DFT results

Calculations on a pair made of silicon-site carbon and silicon-site gallium in α-quartz silicon dioxide (charge 0, spin 1/2, about C1 symmetry, nucleus: O with 2 Si at 1.60 to 1.62 Å, 2.58 Å from the atom with the most spin) with HSE06 yield a ¹⁷O Fermi contact term of -2.67 MHz, an anisotropic ¹⁷O hyperfine coupling constant b (A∥ = a + 2b) of -8.89 MHz, an eQV_zz/h at the ¹⁷O nucleus of -5.28 MHz, an asymmetry of the EFG tensor of 0.42, a Voronoi atomic spin population ρ of 0.045 electrons and a PAW-sphere s spin population of the atom of 0.001 electrons. With DD-PBE0 on HSE06 geometries, we obtain for a pair made of oxygen-site carbon and a vacancy on the oxygen sublattice in HfO₂ (hafnia) (Pca2₁) (charge -1, spin 1/2, on the O site with 3 Hf at a mean 2.10 Å and the O site with 4 Hf at a mean 2.18 Å, about C1 symmetry, nucleus: O with 3 Hf at 2.06 to 2.16 Å, 2.09 Å from the atom with the most spin) (remark: this charge is never the stable one; the electron may be partly the host's own) a ¹⁷O Fermi contact term of -10.0 MHz, an anisotropic ¹⁷O hyperfine coupling constant b (A∥ = a + 2b) of -2.79 MHz, an eQV_zz/h at the ¹⁷O nucleus of 1.28 MHz and a Voronoi atomic spin population ρ of 0.043 electrons. Calculations on a pair made of aluminum-site germanium and a vacancy on the oxygen sublattice in α-aluminum oxide (R3̄c) (charge -2, spin 1/2, about C1 symmetry, nucleus: O with 3 Al at 1.77 to 1.85 Å, 2.41 Å from the atom with the most spin) with HSE06 yield a ¹⁷O Fermi contact term of -88.5 MHz, an anisotropic ¹⁷O hyperfine coupling constant b (A∥ = a + 2b) of -13.3 MHz, an eQV_zz/h at the ¹⁷O nucleus of 2.54 MHz, an asymmetry of the EFG tensor of 0.85, a Voronoi atomic spin population ρ of 0.095 electrons and a PAW-sphere s spin population of the atom of 0.010 electrons.